First-principles data

iron orthotantalate (space group C2/m)
functional: HSE06
magnetic moment: 0.83 μB/atom

Sc3SiN(100) slab (space group P4/mbm), 6.0 Å thin film
functional: r2SCAN
mean distance to the nearest neighbour: 2.258 Å
distance between the film's outermost nuclei: 5.343 Å
shortest distance between two atoms: 2.044 Å

Au3In4Sn2 (space group I-4m2), (100) surface, 9.3 Å film
functional: vdW-DF
theoretical band gap: 0.00 eV

Ge2SSe (space group P21/c), sheet, 2 layers
functional: HSE06
electron affinity: 3.25 eV

La4Pt3Ni (space group Pmm2), neutral vacancy on the La sublattice (next to 1 Ni and 6 Pt), 32-atom simulation cell
functional: r2SCAN+rVV10
density of states within about 0.4 eV of the Fermi level: 0.674 states/eV per atom

Co2Ni3Al5 (space group C2/m)
functional: MACE-MPA-0 (machine-learned potential)
volume: 11.9 Å³/atom

Sc4InBiN2(11-20) slab (space group P-6m2), 6.6 Å thin film
functional: r2SCAN
density of states within about 0.2 eV of the Fermi level: 0.716 states/eV per atom

Sc6Sn2O, (0001) film, about 10 Å thick (on the ordered crystal's own axes), with Ga for the outermost Sc
functional: r2SCAN
density of states within about 0.2 eV of the Fermi level: 0.551 states/eV per atom

VMoRu (space group P4/nmm)
functional: rev-vdW-DF2
density of states within about 0.2 eV of the Fermi level: 0.749 states/eV per atom

Mg5Bi(10-10) slab (space group R32), 8.0 Å thin film
functional: HSE06
work function: 3.41 eV

BaAg2SnS2Se2(100) slab (space group C2), 8.2 Å thin film
functional: PET-OMat-S+D3(BJ) (machine-learned potential)
surface energy: 0.41 J/m2

Au3In4Bi3 (space group P3m1)
functional: HSE06
remark: doubtful: it includes the strain energy of another functional's geometry
formation energy: -0.04 eV/atom

Rb2N3I (space group P4/mbm), Se-for-I substitution, 1 out of 8
functional: HSE06
theoretical widest gap near the Fermi level: 2.944 eV
theoretical gap between filled and empty levels: 1.598 eV
net spin moment of the cell: 1 μB

PdGeBi (space group C2/m)
functional: r2SCAN
shortest distance between two atoms: 2.526 Å

Ag7In3 (space group C2/m)
functional: HISS
density of states within about 0.2 eV of the Fermi level: 0.222 states/eV per atom

Hf2Zr3Rh3 (space group Immm), (010) surface, 11.7 Å film
functional: HSE06
density of states within about 0.2 eV of the Fermi level: 0.628 states/eV per atom

Al6PAs5 (space group C222), Sn-for-As substitution (site 1 of 3), 1 out of 10
functional: LMBJ
remark: doubtful
net spin moment of the cell: 0.333 μB
largest spin moment on one atom: 0.103 μB

CaPd2Au10 (space group P-1), neutral Au vacancy (10-fold site), 26-atom cell
functional: r2SCAN
density of states within about 0.4 eV of the Fermi level: 0.352 states/eV per atom

YAlN2 (space group P-4m2)
functional: HSE06
theoretical widest gap near the Fermi level: 1.938 eV
theoretical gap between filled and empty levels: 1.938 eV

Cd3S2Te (space group Fdd2)
functional: LDA
remark: doubtful: it includes the strain energy of another functional's geometry
formation energy: -0.54 eV/atom

HfAuCuIn, (110)-oriented slab, with a thickness of about 9 Å
functional: r2SCAN
density of states within about 0.2 eV of the Fermi level: 0.432 states/eV per atom

Mg2RuSn (space group P63/mmc), neutral Mg-on-Ru antisite, 32-atom cell, from the pure elements
functional: LDA
remark: doubtful: it includes the strain energy of another functional's geometry
formation energy: 0.38 eV

Nb3CN2 (space group Immm)
functional: PET-OMat-S (machine-learned potential)
lowest optical phonon at the zone centre (negative if imaginary): 128.0 cm⁻¹

ordered Hf3.5Zr0.5SiC2 (space group Cm)
functional: r2SCAN+SOC
remark: doubtful: it includes the strain energy of another functional's geometry
energy of mixing from Zr4SiC2 and Hf4SiC2 in the Cmcm structure: 6.740 meV/atom